Within r2SCAN on HSE06 geometries, Si on the B site (Si$_{\mathrm{B}}$) in c-boron nitride (charge 0, spin 1/2, about C3v symmetry, nucleus: B with 4 N at 1.54 to 1.58 Å, 2.62 Å from the atom with the most spin, mean of 3 alike) (remark: this charge is never the stable one; the cell is far too small for this state; in a test radical the isotropic part was over 25% off the all-electron value) is found to have an a$_{iso}$(¹¹B) of 1.38 MHz and an axial part b of the boron-11 hyperfine tensor (where A∥ = a + 2b) of 0.74 MHz. Within r2SCAN+rVV10, antimony tritelluride (Sb$_2$Te$_3$) (No. 166) (tetradymite structure, uniaxial tension along [10-10], other stresses relaxed) is found to have an interatomic distance of the most elongated Sb-Te neighbor pair at 0% strain in tension of 3.005 Å, an interatomic distance of the most elongated Sb-Te neighbor pair at 1% strain in tension of 3.015 Å, an interatomic distance of the most elongated Sb-Te neighbor pair at 2.5% strain in tension of 3.032 Å and an interatomic distance of the most elongated Sb-Te neighbor pair at 5% strain in tension of 3.061 Å. An O–Ta defect pair (O$_{\mathrm{i}}$–Ta$_{\mathrm{Zr}}$) in baddeleyite (zirconium oxide) (charge 0, spin 1/2, about C1 symmetry, nucleus: O with 2 O at 2.03 to 2.30 Å and 3 Zr at 2.11 to 2.38 Å, part of the defect and with the most spin) was studied in DFT-HSE06 (remark: this charge is never the stable one), where its isotropic hyperfine interaction with the oxygen-17 nucleus equals -58.8 MHz, its uniaxial hyperfine constant b of the oxygen-17 nucleus (A∥ = a + 2b) equals -94.9 MHz, its ¹⁷O quadrupole coupling constant equals -8.33 MHz, its nuclear quadrupole coupling asymmetry η equals 0.25, its Voronoi spin population of the atom equals 0.586 electrons and its s-orbital spin population in the atom's PAW sphere equals 0.011 electrons. Within DFT-r2SCAN, a vacancy–Ge defect pair (V$_{\mathrm{N}}$–Ge$_{\mathrm{Al}}$) in wurtzite aluminum nitride (No. 186) (total spin moment of 1 μB in the +1 charge state and 0 μB in the 0 charge state) (remark: this method missed its lab check) is found to have a (0/+) defect level above the top of the valence band of 2.89 eV and a (0/+) defect level below the bottom of the conduction band of 2.01 eV.